Computed values

- CaNi2O5 (No. 59), (100) facet, 3.6 Å thin film: HSE06 (remark: doubtful: it includes the strain energy of another functional's geometry) surface energy γ 0.50 J m⁻²
- magnesium telluride (MgTe) (No. 136), (100) facet, 7.8 Å thin film: HSE06 conduction band minimum below the vacuum level 2.85 eV
- ZrCoSi (No. 62), (001) facet, 7.0 Å thin film: r²SCAN electronic density of states near the Fermi level (within about 0.2 eV) 0.929 states/eV per atom
- Ge5Si (No. 5), neutral Si vacancy (V(Si)), 48-atom cell, Si-rich growth conditions: PET-OMat-S (machine-learned potential) ΔE_f 1.52 eV
- RbSbS2 (No. 2), Cl-for-S substitution (Cl(S)) (site 1 of 4), 1/16 substitution: r2SCAN+D3(BJ)-ATM M_tot per cell 1 μB, maximum site-projected spin moment 0.260 μB
- lanthanum vanadate (LaVO4) (No. 88), (001) facet, 11.9 Å thin film: HSE06 surface energy γ 0.61 J m⁻²
- Zr2Pd4ZnAl (No. 164): PBEsol electronic density of states near the Fermi level (within about 0.2 eV) 0.640 states/eV per atom, G_H 49.63 GPa, E_VRH 134.9 GPa, C11 234.1 GPa, C12 135.5 GPa, C13 110.3 GPa
- In3Ga4P5As2 (No. 160), Si-for-Ga substitution (Si(Ga)) (site 3 of 4), 1/12 substitution: r²SCAN unit-cell edge length a 4.051 Å, length of lattice vector c 69.18 Å, ⟨d⟩ from the doped site to its 4 NNs 2.356 Å, relative change in volume per atom 0.326 %
- Sc4IrCu2Zn (R-3m): r2SCAN+D3(BJ)-ATM electronic density of states near the Fermi level (within about 0.2 eV) 0.631 states/eV per atom
- CsRhSe2 (R3m): MS-PBEl conduction-band effective mass 0.42 m_0
- Hf2TiMoN2 (No. 38), (010) facet, 3.7 Å thin film: PBEsol electronic density of states near the Fermi level (within about 0.2 eV) 1.053 states/eV per atom
- Ti3Pd3Ge2Si, film with its surfaces parallel to the (10-10) planes, about 11 Å thick, orientation given in the ordered crystal's axes, with platinum in place of the outermost germanium: HSE06 computed band gap 0.00 eV
- GaSe2 (No. 2), two-dimensional (2D) nanosheet, 4-layer slab: rVV10 valence band maximum below the vacuum level 4.91 eV
- Bi2Sb4STe8 (No. 8), two-dimensional (2D) nanosheet, layer number N = 1: SCAN+rVV10 (remark: doubtful: it includes the strain energy of another functional's geometry) enthalpy of formation -0.07 eV/atom
- Sc5GaN6 (No. 47), neutral Sc vacancy (V(Sc)) (site 2 of 3), 48 atoms/cell: r²SCAN (remark: doubtful: the moment doesn't fit the electron count, so bands are partly filled on this k-mesh) computed widest gap in the density of states around E_F 0.985 eV, computed occupied-unoccupied gap 0.000 eV
- YMnSiN (No. 129): MACE-MPA-0 (machine-learned potential) C44 88.00 GPa, Poisson's ratio (Voigt–Reuss–Hill average) 0.287, longitudinal wave speed c_L in a polycrystal 6.402 km/s, aggregate shear-wave velocity V_S 3.496 km/s, θ_D from the mean sound velocity 482.2 K
- Ta2MoS5Se (No. 8), two-dimensional (2D) nanosheet, 2-layer slab: r2SCAN+D3(BJ) electronic density of states near the Fermi level (within about 0.2 eV) 0.588 states/eV per atom
- copper(II) tantalate (CuTa2O6) (No. 2): MACE-MPA-0 (machine-learned potential) (remark: not the ground state) average volume per atom 12.9 Å³/atom
- Ca3PdCu (No. 11), (010) facet, 6.3 Å thin film: HSE12s+SOC work function φ 2.70 eV
- BaSrPtSi, (11-20) film, about 11 Å thick (on the ordered crystal's own axes), with Ca for the outermost Ba: HISS+SOC work function φ 3.04 eV
- Ga5AlSn (No. 123), neutral interstitial C atom (C(i)), 28 atoms per supercell, pure elements as reference: HSE06 (remark: doubtful: it includes the strain energy of another functional's geometry) ΔE_f 5.10 eV
- Sc10Ga3Bi3 (P-62m), neutral Bi vacancy, 32-atom cell, from the pure elements: SevenNet-0 (machine-learned potential) ΔE_f 2.39 eV
- A15 V3Au, Ge-for-Au substitution (Ge(Au)), 1/8 substitution: SevenNet-0 (machine-learned potential) substitutional energy -1.42 eV
- Ba2Pt3Ga (No. 25), neutral Pt vacancy (V(Pt)) (next to 3 Pt), 24 atoms/cell: r²SCAN electronic density of states near the Fermi level (within about 0.4 eV) 0.430 states/eV per atom